compound  space group  system  functional  remark  result
amorphous InGaZnO4 (cooled at 3 K/ps)  -  O atom (bonded to 1 In, 2 Ga and 1 Zn; 3.49 Å from the defect) at interstitial H (charge -1; as a hydroxyl; nearest metals Zn at 2.2 Å, In at 2.6 Å, Ga at 2.6 Å, In at 2.7 Å and In at 2.8 Å)  r2SCAN  not checked against measurements; a learned potential made the glass; metals trap two of the electrons, and in HSE06 such forms are almost never as stable as charge +1; includes a lasting rearrangement of the glass; without the cell's charged background, about 0.2 eV higher per unit of positive charge; with the core hole its sign may differ  ΔEB(O 1s, initial state) with respect to the pristine-film O average 0.11 eV; O 1s binding energy shift without final-state effects, relative to the same atom in the absence of the defect 0.03 eV
aluminum nitride  F-43m, No. 216  glide on (111) with slip vector 1/6[11-2], glide-set slip next to an existing ISF, twinning path  HSE06 on r2SCAN geometries  not checked against measurements  unstable stacking fault energy γ_usf relative to the perfect crystal, relaxed only along the fault normal 2198 mJ/m²; γ at the end point of the slip curve, zero at the perfect crystal, atoms relaxed only perpendicular to the slip plane -186 mJ/m²
the aqueous cleavage of the Si-Ge bond of Si(GeH3)(OH)2-GeH3 (a cluster model of SiGe) by HF with HCl  -  3 further explicit waters, etchant at 1 mol/L, its parts already together, associative path  ωB97M-V/SMD//B3LYP-D4  this method missed its lab check  ΔG(separated reactants → reactant complex) at 25 °C 19.0 kJ mol⁻¹; free energy of TS1 (Si–F formation with H transfer) relative to the isolated reactants at 25 °C 65.6 kJ mol⁻¹; ΔG of the first intermediate (adduct) vs. separated reactants at 25 °C 56.8 kJ mol⁻¹; Gibbs free energy change ΔG on going from the separated reactants to the second TS (Si–Ge scission) at 25 °C 66.9 kJ mol⁻¹; Gibbs free energy change at 25 °C from the separated reactants to the second intermediate, with the bond broken and a new group bonded to the central atom 56.4 kJ mol⁻¹; G(product complex) − G(separated reactants) at 25 °C -98.4 kJ mol⁻¹
zirconium  P6₃/mmc, No. 194  Te solute atom at an Zr lattice site near the I2 SF on (0001)  r2SCAN  not checked against measurements  E_seg at the site nearest the fault plane, negative for binding -0.544 eV
TiRuP  P-62m, No. 189  structure optimized with r2SCAN  LAK + Boltzmann transport with a constant relaxation time  the same calculation in r2SCAN missed its lab check on Hall coefficients for a constant mean free path; a component's sign depends on the scattering that is assumed; so anisotropic that a polycrystal's value can lie far from the mean  normal Hall coefficient at 295 K (low field along a, negative for n-type conduction) -0.217 ×10⁻¹⁰ m³/C; ordinary Hall resistivity per unit field ρH/B at 295 K for weak B along c (negative for electron-like conduction) 12.2 ×10⁻¹⁰ m³/C; orientation-averaged normal Hall coefficient at 295 K (low field, negative for n-type conduction) 3.93 ×10⁻¹⁰ m³/C
pseudomorphic Zn/W(110)  -  2 atomic layers  r2SCAN+rVV10  -  work function Φ 4.53 eV; shortest distance between the first layer and substrate W atoms 2.69 Å; Bader charge per atom in the first layer -0.05 e; abs(ms) per atom in the topmost layer, Hirshfeld partitioning 0.00 μ_B
the reaction Rh(Me-amd)* + O* → Rh* + CH3NC(CH3)(O)NCH3* on Rh(111)  -  Me-amd: N,N'-dimethylacetamidinate  r2SCAN+rVV10//rev-vdW-DF2  the same calculation in rev-vdW-DF2 missed its lab check; the saddle is only one stage's, and another may be higher; the barrier may be too low, as DFT didn't follow the whole path; DFT didn't follow the whole path; the slab's lower magnetic state isn't used; the top lies below the separated reactants or products  activation barrier from reactants adsorbed at infinite separation 0.80 eV
an isolated pair of neutral Ge and W atoms  -  lowest electronic state found, relative to the separate atoms  scalar-relativistic CCSD(T)  not checked against measurements; lacks spin-orbit coupling, which matters here  interaction energy at a separation of 1 Å 177.6 eV; interaction energy at a separation of 1.1 Å 112.3 eV; interaction energy at a separation of 1.2 Å 71.58 eV; interaction energy at a separation of 1.4 Å 28.53 eV; interaction energy at a separation of 1.5 Å 17.31 eV; interaction energy at a separation of 1.6 Å 9.962 eV
Mo(CO)₆ adsorbate on a clean TiO₂(101) substrate (anatase phase)  -  molecularly adsorbed at 0.86 per nm²  r2SCAN+rVV10  -  Bader charge on the adsorbate (net, positive for electron loss) 0.00 e; vacuum-level change caused by the adsorbate -0.61 eV
adsorbate-free monoclinic HfO₂(-111)  -  recoil ejection of O from the surface, T = 0 K, cell area A = 1.31 nm², E_recoil = 10.97 eV, outward and ⊥ surface, outermost O bound to 2 substrate Hf atoms, single trajectory  r2SCAN molecular dynamics  -  peak pull-back force F_max(O) 5.99 eV/Å; height gained by the oxygen atom at the force maximum 0.80 Å; off-normal flight angle at the point of O escape 27 °; E_kin,∥(O) on clearing the surface 0.30 eV; slab KE as O clears the surface 0.29 eV; max. displacement in the slab as the O gets clear 0.20 Å
bare W(110)  -  reaction [S]* + MoCl5 → Cl* + [S]MoCl4* at a full inhibitor layer of benzenethiol (bound by PhSH → C6H5* + S* + ½ H2; 2.0 per nm²), 1.48 nm² cell, gas at 10 Pa  transition-state theory on r2SCAN+rVV10  not checked against measurements; from a constrained structure, not a true saddle; with estimated vibrations  Arrhenius activation energy referenced to the adsorbed state at 400 °C 0.74 eV; log10 of the pre-exponential factor for the reaction from the adsorbed state in s⁻¹ at 400 °C 13.2; log k (base 10, k in s⁻¹) for the surface reaction from the adsorbed state at 400 °C 7.6; log10 of the reverse rate constant in s⁻¹ at 400 °C 6.3; base-10 logarithm of the per-site forward rate in s⁻¹ at 400 °C, assuming no reverse reaction 4.1
methylated a-SiO₂ (SiOCH model) with 2.8 Si-CH₃ and 1.4 OH per nm²  -  reaction O-H* + IMe → O* and (IMe·H)* (IMe = 1,3-dimethylimidazol-2-ylidene), 1.45 nm² surface unit cell  HSE06-D3(BJ)//r2SCAN+rVV10  not checked against measurements; one patch of a glass that a learned potential made; the slab may have a lower form  energy of the adsorbed products relative to the separated reactants -1.42 eV
F at the Σ11 (113)[1-10] symmetric tilt grain boundary of fcc Cu  -  solute replacing Cu at 1.5 Å from the GB plane, coverage of 1 atom per 0.85 nm²  r2SCAN  this method missed its lab check  impurity segregation energy with respect to the substitutional position in bulk Cu (negative = attractive) -0.15 eV
amorphous Ga2O3  -  Ga atom (neighbours O at 1.84, 1.92, 1.97 and 2.02 Å; H at 1.71 Å; nearest metal Ga at 2.87 Å; 1.7 Å from the defect) at an O vacancy holding one H (charge +1; as H on metal; the missing O was bonded to 3 Ga; nearest metals Ga at 1.7 Å, Ga at 1.9 Å, Ga at 2.5 Å, Ga at 3.1 Å and Ga at 3.5 Å)  HSE06 on r2SCAN geometries  such values missed their lab check; a learned potential made the glass; the sign means little, as η is near 1  ⁷¹Ga quadrupolar coupling constant C_Q 14.6 MHz; asymmetry ηQ of the quadrupole coupling tensor 0.97
structurally rearranged fluorine-bearing amorphous Al₂O₃ with 2.7 oxygen atoms per square nanometer each replaced by 2 F  -  surface unit cell of 1.11 nm²  HSE06//r2SCAN+rVV10  one patch of a glass that a learned potential made  E_vac(modified) − E_vac(unmodified), each relative to the potential deep in the slab 0.27 eV
cleavage of hydrogen from surface-bound CH₃CH₂CH₃, with CH₃CHCH₃ and H both staying adsorbed, on Al₃Ti(110) terminated by aluminum  -  -  harmonic transition-state theory on RPBE//rev-vdW-DF2  -  log10 of the reverse rate constant in s⁻¹ at 300 °C, per site at unit coverages 5.1; reactive sticking coefficient at 300 °C (log10) -18.9